First-principles data

When CaLaNi2Pt6B2 (space group Cmmm) is calculated with r2SCAN meta-GGA, the hydrostatic bulk modulus is 174 GPa.
When Cs2BaPb2S4 (space group C2/m) is calculated with r²SCAN+rVV10, the Pb–S nearest-neighbor distance is 2.60 Å, the Ba–S nearest-neighbor distance is 3.12 Å and the Cs–S nearest-neighbor distance is 3.52 Å.
We ran r2SCAN meta-GGA on LaY4Sc (space group C2/m) and found that its per-atom electron population of the occupied Sc(3d) states is 1.6 and its Sc 3d-band center vs. E_F (occupied states) is -0.77 eV.
We ran r²SCAN+U on NpV2O6 (space group C2/m) and found that its theoretical minimum direct energy gap is 1.05 eV and its theoretical band-gap energy (incl. SOC) is 0.99 eV.
We ran r2SCAN meta-GGA on NaWO2(PO4) (space group P21/c) and found that its formation energy from the elements is -2.38 eV/atom.
When Co5In (space group Cmmm) is calculated with r2SCAN meta-GGA, the DOS at E_F is 0.85 per eV per atom.
We ran r2SCAN meta-GGA on SrSiH (space group R-3m) and found that its mean atomic volume is 19.9 A^3/atom.
When SrInAlF6 (space group P312) is calculated with r2SCAN meta-GGA, the density of states effective mass for electrons is 2.1 m₀, the effective DOS N_c (T = 300 K) is 7.6e+19 cm^-3, the energy offset of the second conduction band from the first is 0.95 eV, the m_h* is 2.4 m₀, the hole DOS effective mass is 3.6 m₀ and the effective density of states in the valence band at 300 K is 1.7e+20 cm^-3.
When CaFe2Ga3 (space group Cmcm) is calculated with r2SCAN meta-GGA, the formation energy from the elements is -0.27 eV/atom.
When Sr5FeMo4O15 (space group P1) is calculated with r²SCAN+U, the shear modulus of elasticity is 86.5 GPa, the modulus of elasticity is 222 GPa, the Poisson coefficient is 0.28, the mass density is 5.85 g/cm³, the hydrostatic bulk modulus is 169 GPa and the universal elastic anisotropy index is 0.13.
When Ba2ErNpS6 (space group P2_1/c) is calculated with r²SCAN+rVV10, the per-atom electron population of the occupied Ba(5p) states is 6.0, the band center ε_5p − E_VBM of occupied Ba states is -12.09 eV, the per-atom electron population of the occupied Er(5d) states is 1.9, the per-atom electron population of the occupied Np(6d) states is 2.7, the per-atom electron population of the occupied Np(5f) states is 3.9 and the band center ε_5f − E_VBM of occupied Np states is -1.06 eV.
When AgGa2 (space group P-3m1) is calculated with r2SCAN meta-GGA, the real part ε_1 of the complex permittivity for 633 nm light is -21 and the imaginary permittivity ε″ at 633 nm is 24.